DFT results

We ran r²SCAN with HSE06 band edges on interstitial Mn in GaAl7N8 (space group Cm) (an ordered alloy) (remark: a lower state may be missing; such peaks were too low in GaN) and found that its luminescence band maximum for radiative capture of an electron by the defect with charge +2 is 2.16 eV.
When a substitutional chromium impurity at the boron site in Al$_7$BN$_8$ (space group Cm) (alloy with an ordered atomic arrangement) is calculated with r²SCAN with HSE06 band edges (remark: such peaks were too low in GaN; this method missed its lab check on levels), the luminescence band maximum for radiative capture of an electron by the defect with charge +1 is 1.89 eV.
We ran r²SCAN+rVV10 with HSE06 band edges on an interstitial ruthenium atom in cubic cadmium telluride (remark: a lower state may be missing; such peaks were too low in GaN) and found that its emission maximum assuming radiative hole capture by a center of charge 0 is 0.78 eV.
We ran r²SCAN with HSE06 band edges on Bi on Sc's site in ScAl7N8 (space group Cm) (an ordered alloy) (remark: such peaks were too low in GaN) and found that its emission maximum assuming radiative hole capture by a center of charge 0 is 2.12 eV.
We ran r²SCAN with HSE06 band edges on a substitutional nickel impurity at the aluminum site in ordered Ga$_{0.25}$Al$_{0.75}$P (space group P$\bar{4}$3m) (alloy with an ordered atomic arrangement) (remark: such peaks were too low in GaN; this method missed its lab check on levels) and found that its luminescence band maximum for radiative capture of an electron by the defect with charge 0 is 1.11 eV.
We ran r²SCAN with HSE06 band edges on a substitutional iridium impurity at the tantalum site in orthorhombic strontium bismuth tantalate (space group Cmc2$_1$) (remark: such peaks were too low in GaN) and found that its emission maximum assuming radiative hole capture by a center of charge -1 is 1.36 eV.
We ran r²SCAN with HSE06 band edges on a substitutional boron impurity at the arsenic site in ordered In$_{0.25}$Al$_{0.75}$As (space group P$\bar{4}$3m) (alloy with an ordered atomic arrangement) (remark: not converged with the cell's size; such peaks were too low in GaN) and found that its luminescence band maximum for radiative capture of an electron by the defect with charge -1 is 1.13 eV.
When P on Zn's site in zinc-blende ZnS (space group F-43m) is calculated with r²SCAN with HSE06 band edges (remark: such peaks were too low in GaN), the emission maximum assuming radiative hole capture by a center of charge 0 is 0.92 eV.
When a substitutional tungsten impurity at the germanium site in ordered GeSe$_{0.75}$S$_{0.25}$ (space group P$\bar{1}$) (ordered alloy, host site 2i (neighbors: 1 × S, 2 × Se, ⟨d⟩ = 2.53 Å)) is calculated with r²SCAN+rVV10 with HSE06 band edges (remark: a charge may not be stable; such peaks were too low in GaN), the emission maximum assuming radiative hole capture by a center of charge -1 is 0.60 eV.
When a substitutional phosphorus impurity at the gallium site in ordered Ga$_{0.875}$Al$_{0.125}$As (space group F$\bar{4}$3m) (ordered compound, not a random alloy, Wyckoff site 4a, 4 × As at d$_{avg}$ = 2.46 Å) is calculated with r²SCAN with HSE06 band edges (remark: such peaks were too low in GaN), the luminescence band maximum for radiative capture of an electron by the defect with charge +2 is 0.70 eV.
We ran r²SCAN with HSE06 band edges on a substitutional rhenium impurity at the titanium site in PZT 50/50 (Pb$_2$ZrTiO$_6$) (space group R3m) (remark: a charge may not be stable; such peaks were too low in GaN) and found that its emission maximum assuming radiative hole capture by a center of charge +1 is 1.19 eV.
We ran r²SCAN+rVV10 with HSE06 band edges on a substitutional scandium impurity at the antimony site in stibnite (antimony trisulfide) (substitutional on Wyckoff letter c (multiplicity 4), sulfur coordination number 5, mean neighbour distance 2.70 Å) (remark: such peaks were too low in GaN) and found that its emission maximum assuming radiative hole capture by a center of charge -2 is 0.71 eV.